First-principles data

famatinite-type Cu3AsSe4, Ge_Cu (site 2 of 2), 1 in 12; DFT-HSE06 (remark: doubtful: the run may have ended in a false, metastable or unconverged electronic or spin state); density of states within about 0.4 eV of the Fermi energy: 0.252 states/eV per atom
orthorhombic CuSrO2 (Cmcm, #63), In_Sr, 1 in 8; r2SCAN+D3(BJ)-ATM; density of states within about 0.4 eV of the Fermi energy: 0.227 states/eV per atom
trigonal TaZrSe4 (P-3m1, #164); vdW-DF3-opt1; density of states within about 0.4 eV of the Fermi energy: 0.384 states/eV per atom
tetragonal Ag2SrGeSi (I4mm, #107); BEEF-vdW; density of states within about 0.4 eV of the Fermi energy: 0.318 states/eV per atom
CdSn7O8 (Pmm2), neutral H interstitial, 32-atom cell; DFT-HSE06; density of states within about 0.4 eV of the Fermi energy: 0.067 states/eV per atom
MgCo3O6 (C2/m), Ni substituting for Co (site 1 of 2), 1 in 9; DFT-r2SCAN; density of states within about 0.4 eV of the Fermi energy: 0.470 states/eV per atom; near-EF spin polarization: -49.83 %; cell spin magnetic moment: 2 Bohr magnetons; largest single-site spin moment (m_max): 0.298 Bohr magnetons
tetragonal Al3ZrHf12 (P4/mmm, #123), neutral V_Hf (site 4 of 5), 32-atom cell; DFT-PBEsol; density of states within about 0.4 eV of the Fermi energy: 0.994 states/eV per atom
rhombohedral SnAu2Mg4 (R-3m, #166), Pb_Sn, 1 in 4; DFT (LDA); density of states within about 0.4 eV of the Fermi energy: 0.328 states/eV per atom
tetragonal Al2PtCo2IrMn2 (P-4m2, #115); DFT-r2SCAN; density of states within about 0.4 eV of the Fermi energy: 0.417 states/eV per atom; near-EF spin polarization: 34.14 %; largest single-site spin moment (m_max): 3.473 Bohr magnetons
cubic AuPdTi6 (Pm-3, #200); DFT-HSE06; density of states within about 0.4 eV of the Fermi energy: 0.805 states/eV per atom
Zr4SiGeAs2Te4 (I-42m); rev-vdW-DF2; density of states within about 0.4 eV of the Fermi energy: 0.353 states/eV per atom
tetragonal Al3Ti (I4/mmm, #139), In_Al (site 3 of 5), 8.33% In; rSCAN; density of states within about 0.4 eV of the Fermi energy: 0.369 states/eV per atom
hexagonal Zn3Pt2Sc (P6/mmm, #191); DFT-PBEsol; density of states within about 0.4 eV of the Fermi energy: 0.486 states/eV per atom
trigonal Zr8Ge2C3N3 (P-3m1, #164), neutral V_Zr (next to 6 N), 48-atom cell; optB86b-vdW; density of states within about 0.4 eV of the Fermi energy: 0.295 states/eV per atom
rhombohedral AlGa6AsSb6 (R3m, #160), neutral As_i, 42-atom cell; GAM; density of states within about 0.4 eV of the Fermi energy: 0.123 states/eV per atom
monoclinic NbHf4S10 (C2/m, #12); r2SCAN+D3(BJ); density of states within about 0.4 eV of the Fermi energy: 0.266 states/eV per atom
hexagonal SnAl5CaBa4 (P-6m2, #187), neutral V_Ba (14-fold site), 33-atom cell; DFT-HSE06; density of states within about 0.4 eV of the Fermi energy: 0.371 states/eV per atom
rhombohedral FeV3Ti2 (R-3m, #166); OFR2; density of states within about 0.4 eV of the Fermi energy: 1.083 states/eV per atom
hexagonal Ga3Y10As3 (P-62m, #189); DFT (LDA); density of states within about 0.4 eV of the Fermi energy: 0.800 states/eV per atom
Ta2Mo2C3 (P-1), neutral Ta-on-Mo antisite, 28-atom cell; HSE12s+SOC; density of states within about 0.4 eV of the Fermi energy: 0.302 states/eV per atom
rhombohedral Sn7GeSi6 (R3m, #160), Pb_Sn (site 6 of 7), 1 in 21; AM05; density of states within about 0.4 eV of the Fermi energy: 0.176 states/eV per atom
tetragonal AlTa5Si2 (I4/mcm, #140); MS-PBEl; density of states within about 0.4 eV of the Fermi energy: 0.283 states/eV per atom
cubic CuPt7 (Fm-3m, #225), Zr_Pt (next to 12 Pt), 1 in 28; DFT-r2SCAN; density of states within about 0.4 eV of the Fermi energy: 1.006 states/eV per atom
tetragonal InY4Se2S (I4/mmm, #139); DFT-HSE06; density of states within about 0.4 eV of the Fermi energy: 0.237 states/eV per atom; arithmetic mean of the Voigt and Reuss shear moduli: 44.58 GPa; Young's modulus (Voigt–Reuss–Hill average): 111.3 GPa; second-order elastic constant C11: 176.4 GPa; second-order elastic constant C12: 21.41 GPa; second-order elastic constant C13: 20.85 GPa